Calculated properties

r²SCAN shifted to the HSE06 gap run on monoclinic TaLaN₃ (space group C2/m) finished: refractive index at 589 nm (along b) = 2.86, refractive index at 589 nm (nearly perpendicular to the ab plane) = 2.91, refractive index at 589 nm (at 3° from a) = 3.34
HSE06 hybrid DFT run on monoclinic double perovskite NbSmSr₂O₆ (remark: 4f levels left out) finished: computed band gap = 4.80 eV
r2SCAN meta-GGA run on La5Sc4Sn4 (space group I4/m) finished: states at the Fermi level = 0.60 per eV per atom
r2SCAN meta-GGA run on trigonal AlCr₂ (space group P3̄m1) finished: formation energy = -0.16 eV per atom [measured: AlCr2 (C11, I4/mmm): formation enthalpy -32.7 kJ/mol]
r2SCAN meta-GGA run on monoclinic AlCoSi (space group P2₁/m) finished: shear modulus = 87.6 GPa, Young's modulus = 221 GPa, Poisson ratio = 0.26, density = 4.71 g/cm³, hydrostatic bulk modulus = 151 GPa, universal anisotropy index = 0.33
r2SCAN meta-GGA run on monoclinic Al₃AgLa₃ (space group C2/m) finished: elastic constant (C44) = 33.1 GPa, elastic constant (C55) = 14.2 GPa, elastic constant (C66) = 26.6 GPa, elastic constant (C15) = 21.7 GPa, elastic constant (C25) = -0.8 GPa, elastic constant (C35) = 18.8 GPa
r²SCAN+U+rVV10 shifted to the HSE06 gap run on monoclinic PdCoCl₄ (space group C2/c) finished: refractive index at 589 nm (at 17° from c) = 1.88, refractive index at 589 nm (along b) = 2.13, refractive index at 589 nm (at 11° from a) = 2.25
r2SCAN meta-GGA run on orthorhombic Ag₁₁Ca₃ (space group Immm) finished: computed band gap = 0.00 eV
HSE06 hybrid DFT run on K2PaOsO6 (space group Fm-3m) finished: computed least direct gap = 2.18 eV
r2SCAN meta-GGA run on triclinic BiReO₆H₂ (space group P1) finished: electron density of states mass = 2.3 m_e, effective density of conduction states at 300 K = 9e+19 per cm³, distance to the next conduction band = 0.29 eV, hole mass = 1.8 m_e, hole density of states mass = 3.4 m_e, effective density of valence states at 300 K = 1.6e+20 per cm³
HSE06 hybrid DFT run on K4Nb8SiO18(PO4)4 (space group P-4m2) finished: computed band gap = 3.49 eV
r2SCAN meta-GGA run on orthorhombic GaVHf (space group Imma) finished: magnetisation = 0.064 T, spin polarisation at Fermi level = 10 %
r2SCAN meta-GGA run on TmRh2Ge2 (space group I4/mmm) finished: reflectance (450 nm) = 44 %, reflectance (550 nm) = 51 %, reflectance (633 nm) = 54 %, reflectance (650 nm) = 55 %
r2SCAN meta-GGA run on rhombohedral ZnCu₂Ba (space group R3m) finished: field gradient Vzz (Ba) = -13.5 ×10²¹ V/m², field gradient's asymmetry (Ba) = 0.00, quadrupole coupling size (Ba) = 77.2 MHz, highest NQR line (Ba) = 38.6 MHz, field gradient Vzz (Zn) = 8.68 ×10²¹ V/m², field gradient's asymmetry (Zn) = 0.00
r²SCAN+rVV10 run on monoclinic Ba₆Sb₂AsSe (space group P2₁/c) finished: electrons per atom (filled shells, Ba 5p) = 6.0, band centre from the Fermi level (filled shells, Ba 5p) = -14.45 eV, electrons per atom (filled shells, Sb 5s) = 1.8, band centre from the Fermi level (filled shells, Sb 5s) = -8.75 eV, electrons per atom (filled shells, Sb 5p) = 4.9, band centre from the Fermi level (filled shells, Sb 5p) = -1.94 eV
HSE06 hybrid DFT run on orthorhombic TiCrMgS₄ (space group Imma) finished: computed least direct gap = 1.55 eV
r2SCAN meta-GGA run on monoclinic Nb₂Ti₂C₃ (space group C2/m) finished: elastic constant (C46) = 4.3 GPa
r²SCAN+rVV10 run on orthorhombic Bi₂AlNaCs₂ (space group Ibam) finished: field gradient Vzz (Bi) = -34.4 ×10²¹ V/m², field gradient's asymmetry (Bi) = 0.20, quadrupole coupling size (Bi) = 351 MHz, highest NQR line (Bi) = 58.3 MHz
r²SCAN+U+rVV10 run on monoclinic Be₂CuCl₆ (space group C2/c) finished: volume = 21.8 Å³ per atom
r2SCAN meta-GGA run on MoCrB2 (space group Amm2) finished: largest spin moment within a sphere = 1.48 μB
r²SCAN+rVV10 run on SrCoB (space group P4/nmm) finished: permittivity at 633 nm (ε1) = -0.01, permittivity at 633 nm (ε2) = 8.5
r²SCAN+U run on monoclinic MnCuO₂ finished: elastic constant (C44) = 29.7 GPa, elastic constant (C55) = 19.1 GPa, elastic constant (C66) = 44.7 GPa, elastic constant (C15) = 1.0 GPa, elastic constant (C25) = 0.1 GPa, elastic constant (C35) = 3.3 GPa
r²SCAN+rVV10 run on monoclinic Al₂AgTe₃I (space group Cm) finished: formation energy = -0.48 eV per atom
r²SCAN+rVV10 run on triclinic C₉H₁₂N₈ (space group P1̄) finished: electrons per atom (filled shells, C 2p) = 2.4, band centre from the valence band top (filled shells, C 2p) = -5.01 eV, electrons per atom (filled shells, H 1s) = 0.6, band centre from the valence band top (filled shells, H 1s) = -5.98 eV, electrons per atom (filled shells, N 2p) = 3.8, band centre from the valence band top (filled shells, N 2p) = -4.06 eV